PBEsol predicts that the (11-20) face of CuGaS2 (copper gallium sulfide) (space group P3m1) (film thickness 7.5 Å) has a surface energy σ of 0.31 J m-2.